Computed values

Crystal; System; Theory; Remark; Activation energy for migration under hydrostatic strain, volume change -1.5% [eV]; Activation energy for migration under hydrostatic strain, volume change +1.5% [eV]; Diffusion barrier at -2% equibiaxial strain in the (001) plane [eV]; Diffusion barrier at +2% equibiaxial strain in the (001) plane [eV]; Hopping barrier at ε = -1% under uniaxial stress σ ∥ [100] [eV]; Hopping barrier at ε = +1% under uniaxial stress σ ∥ [100] [eV]
baddeleyite-type HfO2; Cu diffusing interstitially, path: the lowest for long-range travel within one plane, charge +1; r2SCAN; not checked against measurements; 1.989; 1.733; 2.099; 1.627; 1.898; 1.825